formula & case & theory & remark & result \\
\hline
reaction Ru(C2H5)Cp(CO)2* → Ru(C2H5)Cp(CO)* + CO* on Ru(0001) precovered with 3.8 NH per nm² & slab cell with a surface area of 1.59 nm² & rev-vdW-DF2 & this method missed its lab check on clean surfaces' barriers & transition-state energy relative to the adsorbed reactant 0.35 eV; apparent activation energy relative to the gas-phase reactant -1.99 eV; ETS(covered) − ETS(clean), both relative to the gas phase 0.69 eV \\
amorphous HfO2 surface at a coverage of 6.7 OH per nm² & F atom (bonded to 2 Hf of the surface) of reacted XeF2 (split into Xe (with no bond to the surface) and 2 × F (on Hf)), θ = 0.84 nm⁻² & PBEsol ΔSCF on r2SCAN+rVV10 geometries & not checked against measurements; one small patch, and a learned potential made the glass; other products may be lower & F 1s core-level shift (CLS) from the line of F bound to Xe in gas-phase XeF2 -2.53 eV \\